IrIn2Sn [Cmcm] by r2SCAN => Ir-site Vzz 7.30 ×10²¹ V/m², Ir quadrupolar asymmetry parameter ηQ 0.81, Ir quadrupolar coupling constant CQ (absolute value) 144 MHz, highest zero-field quadrupole resonance frequency of the Ir nuclei 79.5 MHz
AgBiW2O8 [I-4] by r2SCAN => root-mean-square displacement of oxygen along the c axis at 298 K 0.112 angstrom, rms thermal displacement of O atoms normal to the c axis at 298 K 0.113 angstrom
SrPtAl2Ge [I4mm] by r2SCAN => Pt-site Vzz -12.3 ×10²¹ V/m², Pt quadrupolar asymmetry parameter ηQ 0.00
monoclinic Li₄S₄U [C2/m] by r2SCAN shifted to the HSE06 gap => ideal PCE at 0.5 μm absorber thickness (direct transitions only) 2.9 %